DFT results

r2SCAN-D4//ωB97X-D3(BJ) run on product complex of the gas-phase abstraction Ni(dmap)2 + OH → Ni(CH3N(CH3)CH2C(CH3)O)(dmap) + H2O, doublet; dmap: 1-dimethylamino-2-propoxide (remark: not checked against measurements) finished: enthalpy at 298 K relative to the separated reactants = -178.7 kJ/mol
PBE0-D3(BJ)//ωB97X-D3(BJ) run on gas-phase ligand-exchange intermediate (reactants CuCl + Al(C2H5)3, products Cu(C2H5) + Al(C2H5)2Cl), in the singlet state, with the new bonds and those yet to be cleaved (remark: not checked against measurements) finished: enthalpy at 298 K relative to the separated reactants = -162.0 kJ/mol
PW6B95-D3(BJ)//ωB97X-D3(BJ) run on reactant-side complex (HfI4 + C6H5OH → Hf(OC6H5)I3 + HI, gas phase), singlet; second reactant: a molecular model of a phenolic hydroxyl; surface modeled: an oxidised carbon mask, or a resist (remark: not checked against measurements) finished: enthalpy at 298 K relative to the separated reactants = -51.6 kJ/mol
ωB97M-V//ωB97X-D3(BJ) run on the product complex of the gas-phase reaction Hf(CH3O)3Cp + SiH3OH → Hf(OSiH3)(CH3O)2Cp + CH3OH, singlet; second reactant: a molecular model of a lone silanol, in its smallest model; surface modeled: silica (remark: not checked against measurements) finished: enthalpy at 298 K relative to the separated reactants = -66.3 kJ/mol
ωB97M-V//ωB97X-D3(BJ) run on product complex of the gas-phase protolysis MoCp(CO)2(NO) + HCl → MoCl(CO)2(NO) + CpH, multiplicity = 1 (remark: not checked against measurements) finished: enthalpy at 298 K relative to the separated reactants = 20.4 kJ/mol
PW6B95-D3(BJ)//ωB97X-D3(BJ) run on entrance-channel complex of the gas-phase PtCl2(CO) + H2O → PtH(OH)Cl2(CO) oxidative addition, multiplicity = 1 (remark: not checked against measurements) finished: enthalpy at 298 K relative to the separated reactants = -127.3 kJ/mol
ωB97M-V//ωB97X-D3(BJ) (ωB97X-V for some structures) run on pre-reaction complex for Ru(C6H6) + Si(OH)(NH2)3 → RuH(OSi(NH2)3)(C6H6) in the gas phase, triplet; second reactant: a molecular model of a silanol on nitride; surface modeled: silicon nitride (remark: not checked against measurements) finished: enthalpy at 298 K relative to the separated reactants = -112.7 kJ/mol
PBE0-D3(BJ)//ωB97X-D3(BJ) run on the reactant complex of the gas-phase addition WO2Cl2 + N2H4 → WO(NH2NH)(OH)Cl2, singlet (remark: not checked against measurements) finished: enthalpy at 298 K relative to the separated reactants = -97.5 kJ/mol
r2SCAN-D4//ωB97X-D3(BJ) run on the reactant complex of the gas-phase reaction SiCl3(CH2CH2CH3) + Si(OH)(OSiH3)3 → Si(OSiH3)3(OSiCl2(CH2CH2CH3)) + HCl, singlet; second reactant: a molecular model of a lone silanol; surface modeled: silica (remark: not checked against measurements) finished: enthalpy at 298 K relative to the separated reactants = -21.9 kJ/mol
ωB97M-V//ωB97X-D3(BJ) (ωB97X-V for some structures) run on gas-phase ligand-exchange intermediate (reactants MoOCl4 + AlH3, products MoH(O)Cl3 + AlH2Cl), in the singlet state, with the new bonds and those yet to be cleaved (remark: not checked against measurements) finished: enthalpy at 298 K relative to the separated reactants = -93.1 kJ/mol
ωB97M-V//ωB97X-D3(BJ) run on the product complex of the gas-phase ligand exchange Ga(C2H5)3 + SiH2Cl2 → Ga(C2H5)2Cl + SiH2ClCH2CH3, singlet (remark: not checked against measurements) finished: enthalpy at 298 K relative to the separated reactants = -111.1 kJ/mol
r2SCAN-D4//ωB97X-D3(BJ) run on product complex of the gas-phase protolysis Ti(N(CH3)2)3Cp + HCl → Ti(N(CH3)2)2CpCl + HN(CH3)2, multiplicity = 1 (remark: not checked against measurements) finished: enthalpy at 298 K relative to the separated reactants = -92.4 kJ/mol
PW6B95-D3(BJ)//ωB97X-D3(BJ) run on encounter complex in the gas-phase protolytic reaction of RuF5 with N2H4 yielding Ru(NH2NH)F4 and HF, quartet spin state (remark: not checked against measurements; spin-contaminated) finished: enthalpy at 298 K relative to the separated reactants = -161.5 kJ/mol
r2SCAN-D4//ωB97X-D3(BJ) run on reactant complex of the gas-phase protolysis Cu(Me-amd) + HCOOH → Cu(HCOO) + HMe-amd, singlet; HMe-amd: N,N'-dimethylacetamidine, Me-amd: N,N'-dimethylacetamidinate (remark: not checked against measurements) finished: enthalpy at 298 K relative to the separated reactants = -108.3 kJ/mol
ωB97M-V//ωB97X-D3(BJ) run on reactant complex of the gas-phase insertion Si(CH3)3(N(CH3)2) + SiCl2 → CH3N(CH3)Si(CH3)2SiCl2CH3, multiplicity = 1 (remark: not checked against measurements) finished: enthalpy at 298 K relative to the separated reactants = -98.2 kJ/mol
ωB97M-V//ωB97X-D3(BJ) run on reactant complex of the gas-phase reaction Hf(CH3O)3Cp + SiH(NH2)3 → HfH(CH3O)2Cp + Si(NH2)3(OCH3), singlet; second reactant: a molecular model of a hydride on nitride; surface modeled: silicon nitride (remark: not checked against measurements) finished: enthalpy at 298 K relative to the separated reactants = -47.2 kJ/mol
ωB97M-V//ωB97X-D3(BJ) run on the product complex of the gas-phase silylation Ir(Me-amd)(CO)2 + SiH4 → Ir(SiH3)(CO)2 + HMe-amd, singlet; HMe-amd: N,N'-dimethylacetamidine, Me-amd: N,N'-dimethylacetamidinate (remark: not checked against measurements) finished: enthalpy at 298 K relative to the separated reactants = -63.7 kJ/mol
ωB97M-V//ωB97X-D3(BJ) run on the reactant complex of the gas-phase abstraction WF5 + H → WF4 + HF, singlet (remark: not checked against measurements; strong spin-orbit coupling is left out) finished: enthalpy at 298 K relative to the separated reactants = -198.7 kJ/mol
PBE0-D3(BJ)//ωB97X-D3(BJ) run on the reactant complex of the gas-phase oxidative addition Ir(acac)(CO) + N2H4 → Ir(acac)(NH2)2(CO), singlet; acac: acetylacetonate (remark: not checked against measurements) finished: enthalpy at 298 K relative to the separated reactants = -210.4 kJ/mol
ωB97M-V//ωB97X-D3(BJ) run on reactant complex of the gas-phase reaction Si(OCH3)3(CH2CH2CH3) + Si(O)(OSiH3)2 → Si(OCH3)(OSiH3)2(OSi(OCH3)2(CH2CH2CH3)), singlet; second reactant: a molecular model of a silanone, which is an Si=O; surface modeled: silica (remark: not checked against measurements) finished: enthalpy at 298 K relative to the separated reactants = -144.7 kJ/mol
PBE0-D3(BJ)//ωB97X-D3(BJ) run on prereactive complex in the gas-phase abstraction reaction of H atoms with MoO2Br2 forming MoO2Br and HBr, doublet state (remark: not checked against measurements) finished: enthalpy at 298 K relative to the separated reactants = -23.4 kJ/mol
PBE0-D3(BJ)//ωB97X-D3(BJ) run on reactant complex for MoCl5 + Si(OH)(OSiH3)3 → Mo(OSi(OSiH3)3)Cl4 + HCl in the gas phase, doublet; second reactant: a molecular model of a lone silanol; surface modeled: silica (remark: not checked against measurements) finished: enthalpy at 298 K relative to the separated reactants = -70.4 kJ/mol
ωB97M-V//ωB97X-D3(BJ) run on an intermediate of the gas-phase reaction Hf(CH3O)(MeCp)2(CH3) + cyclo[NHSiH2NHSiH2] → Hf(NHSiH2NHSiH2OCH3)(MeCp)2(CH3), singlet, with both the old and the new bonds; second reactant: a molecular model of a silazane ring of two Si; surface modeled: silicon nitride (remark: not checked against measurements; a structure keeps a stray imaginary mode) finished: enthalpy at 298 K relative to the separated reactants = -67.2 kJ/mol
PBE0-D3(BJ)//ωB97X-D3(BJ) run on reactant complex for gas-phase abstraction from RuOF4 by SiCl3 to give RuOF3 and SiCl3F, doublet state (remark: not checked against measurements) finished: enthalpy at 298 K relative to the separated reactants = -13.0 kJ/mol
ωB97M-V//ωB97X-D3(BJ) run on the reactant complex of the gas-phase protolysis WOF4 + N2H4 → WO(NH2NH)F3 + HF, singlet (remark: not checked against measurements) finished: enthalpy at 298 K relative to the separated reactants = -110.3 kJ/mol
ωB97M-V//ωB97X-D3(BJ) run on encounter complex in the gas-phase protolytic reaction of IrF6 with N2H4 yielding Ir(NH2NH)F5 and HF, quartet spin state (remark: not checked against measurements; strong spin-orbit coupling is left out) finished: enthalpy at 298 K relative to the separated reactants = -226.4 kJ/mol
PBE0-D3(BJ)//ωB97X-D3(BJ) run on reactant complex for Al(CH3)3 + Si(OH)(OSiH3)3 → Al(OSi(OSiH3)3)(CH3)2 + CH4 in the gas phase, singlet; second reactant: a molecular model of a lone silanol; surface modeled: silica (remark: not checked against measurements) finished: enthalpy at 298 K relative to the separated reactants = -74.4 kJ/mol
PBE0-D3(BJ)//ωB97X-D3(BJ) run on product complex of the gas-phase reaction Ru(EtCp)(dmpd) + Si(NH2)4 → Ru(NHSi(NH2)3)(dmpd) + EtCpH, singlet; second reactant: a molecular model of an amino group; surface modeled: silicon nitride; EtCpH: 1-ethylcyclopentadiene, dmpd: 2,4-dimethylpentadienyl (remark: not checked against measurements) finished: enthalpy at 298 K relative to the separated reactants = 117.3 kJ/mol
r2SCAN-D4//ωB97X-D3(BJ) run on entrance-channel complex of the gas-phase CuI + NH3 → CuH(NH2)I oxidative addition, multiplicity = 1 (remark: not checked against measurements) finished: enthalpy at 298 K relative to the separated reactants = -167.6 kJ/mol
PBE0-D3(BJ)//ωB97X-D3(BJ) run on reactant complex of the gas-phase reaction MoH2Cp2 + HOSiH2OSiH2OH → MoH(OSiH2OSiH2OH)Cp2 + H2, singlet; second reactant: a molecular model of a pair of neighbouring silanols; surface modeled: silica (remark: not checked against measurements) finished: enthalpy at 298 K relative to the separated reactants = -61.7 kJ/mol
ωB97M-V//ωB97X-D3(BJ) run on product complex of the gas-phase ligand exchange Ru(C2H5)Cp(CO)2 + BH3 → RuHCp(CO)2 + BH2CH2CH3, multiplicity = 1 (remark: not checked against measurements) finished: enthalpy at 298 K relative to the separated reactants = -112.1 kJ/mol
PW6B95-D3(BJ)//ωB97X-D3(BJ) run on the product complex of the gas-phase reaction Al(CH3CH(CH3)O)(CH3)2 + Si(OH)(OSiH3)3 → Al(CH3CH(CH3)O)(CH3)(OH) + Si(CH3)(OSiH3)3, singlet; second reactant: a molecular model of a lone silanol; surface modeled: silica (remark: not checked against measurements) finished: enthalpy at 298 K relative to the separated reactants = -142.3 kJ/mol